Calculated properties

formula; case; theory; remark; result
bare (0001) surface of α-Al2O3; ordered monolayer of the phosphonic acid C2H7O3P (R-PO(OH)2 → RPO3H* + H*, R = ethyl, H* on a surface anion), surface density 2.56 molecules per nm², 1 in each cell; BEEF-vdW on rev-vdW-DF2 geometries; "this kind of calculation missed its lab check; such changes were mostly too negative; protons moved, so the layer isn't quite the equation's product; includes a rearrangement of the surface"; ΔWF upon coating (vacuum-level offset, band bending not included) -0.37 eV
PSG with a 1:8 P:Si atomic ratio (modeled as Si32P4O74); reaction P=O + H2O → P(OH)-OH of one molecule with one P=O bond, at one 1.45 Å bond picked for a low transition state and for a low product, with the attacked P bonded to 4 O, and the double bond's O to 1 P; transition-state theory on r2SCAN+rVV10; "not checked against measurements; the glass is a bond-switching model; may be several orders of magnitude too high; no tunnelling or back reaction"; "decadic logarithm of the rate coefficient in s⁻¹ for a molecule in the site neighbouring the bond at 25 °C -5.5; log10 of the number of reactions per bond per second at 25 °C when equilibrated with the gas at 1 bar -8.3"
one Cd atom on free-standing monolayer h-BN with a 21.8° tilt boundary of pentagons and heptagons, with B-B bonds; at the transition state for passing through; r2SCAN+rVV10; -; energy required to deform the sheet 7.91 eV
stack of pseudomorphic Si on Si0.75Ge0.25(001); interface #1; r²SCAN; the same calculation in HSE06 missed its lab check; valence band offset (VBM of Si0.75Ge0.25 less that of Si) 0.14 eV
the reaction SiF3I* → SiF3* + I* on Si-terminated TaSi2(10-12); -; harmonic transition-state theory on optB88-vdW//rev-vdW-DF2; "the same calculation in rev-vdW-DF2 missed its lab check on barriers; the surface itself rearranges"; common logarithm of the rate constant of the back reaction in s⁻¹ per site, at 300 °C and unit coverages -0.8
As1 Ga1; silicon-vacancy pair (Si_Ga–Vac_As), spin-polarized, total moment 1 μB at charge state +1 and 0 μB at charge state 0; r²SCAN; "one charge is never the lowest (negative U); this method missed its lab check"; "charge-state transition level (+/0) referenced to the VBM 0.13 eV; charge-state transition level (+/0) under the CBM 0.83 eV"
gas-phase reaction Mo(EtCp)2H2 + NH3 → Mo(EtCp)H2(NH2) + EtCpH; -; transition-state theory on ωB97M-V//PBE0-D3(BJ); "not checked against measurements; the saddle lies below the separated products; the barrier from the reactants' complex may be much higher"; "log10(k_obs/s⁻¹) under pseudo-first-order conditions, 100 Pa co-reactant, 200 °C -22.2; log10(k_obs/s⁻¹) under pseudo-first-order conditions, 100 Pa co-reactant, 300 °C -17.9; log10(k_obs/s⁻¹) under pseudo-first-order conditions, 100 Pa co-reactant, 400 °C -14.9"
gas-phase dissociation ZnMe(nBu) → ZnMe + nBu; -; ωB97M-V//ωB97X-D3(BJ); not checked against measurements; BDE at 0 K 2.94 eV
clean TiN(100) surface; F atom (bonded to Ti of the surface) of adsorbed atomic F, coverage = 0.86/nm2; RPBE ΔSCF on r2SCAN+rVV10 geometries; not checked against measurements; F 1s binding energy shift relative to F bonded to H in gas-phase HF (work function of the adsorbate-free surface added) -7.73 eV
gas-phase reaction TaCl4(NEtMe) → TaCl3(NEtMe) + Cl; -; r2SCAN-D4//PBE0-D3(BJ); -; bond dissociation enthalpy, ΔH_298 374.3 kJ/mol
polar orthorhombic (Pca21) Hf0.5Zr0.5O2 with N on 1.56% of the anion sites and F on 1.56% of the anion sites; zero stress, single Hf16Zr16O62NF SQS, single domain, axis 1 ∥ long axis, axis 3 ∥ P (fluorite reference); DFT-LDA; not checked against measurements; "elastic tensor component C11 418 GPa; elastic tensor component C22 406 GPa; elastic tensor component C33 395 GPa; elastic tensor component C23 139 GPa; elastic tensor component C13 133 GPa; elastic tensor component C12 169 GPa"
pair of neutral Y and Bi atoms in vacuum; lowest-energy electronic solution found, vs. two non-interacting atoms; scalar-relativistic CCSD(T); "not checked against measurements; lacks spin-orbit coupling, which matters here; less sure, as one determinant describes the pair poorly"; potential energy of interaction with the atoms 1.8 Å apart 13.87 eV